formula, space group, theory, remark, result
Be₄KAs₃, P4/mmm, LDA, -, bulk modulus B0 53 GPa
BaSrScFeO6, F-43m, PBEsol, not the ground state, Voigt-Reuss-Hill Poisson ratio ν_VRH 0.257; longitudinal sound velocity vl (polycrystalline) 7.072 km s⁻¹; aggregate shear-wave velocity VS 4.043 km s⁻¹; ΘD (elastic) 582.5 K